Calculated properties

| Crystal | Space group | System | Theory | Remark | Result |
|---|---|---|---|---|---|
| GaTi2B | P63/mmc | - | GGA-PBE | - | volume per atom 14.9 Å^3/atom |
| SmFe9Hg4 | I4/mcm | - | GGA-PBE | - | volume per atom 16.4 Å^3/atom |
| Pb2TeS | R-3m | +3% biaxial strain in the (0001) plane, other dimensions held | GGA-PBE | without LO-TO splitting | highest Γ-point phonon frequency 146 cm^-1 |
| Al6Nb3Hf3C10 | P-3m1 | - | GGA-PBEsol | - | crystallographic density D_x 7.235 g/cc; avg. NN distance r_NN 2.102 Å; a 3.287 Å; c lattice constant 26.89 Å; Nb-site bond length averaged over the 6 nearest neighbours 2.294 Å |
| In2AuNi | P2/m | - | GGA-PBE | - | theoretical E_gap 0.00 eV |
| Zr3HfSe8 | Pmm2 | - | GGA-PBE | - | theoretical E_gap 0.39 eV |
| TaZrCN | P4/mmm | - | MACE-MPA-0 (machine-learned potential) | - | formation energy per atom -1.16 eV per atom |
| GeSb2Te4 | R-3m | ε_biax = +1.5% in the (10-10) plane | GGA-PBEsol | - | volume per atom 29.2 Å^3/atom |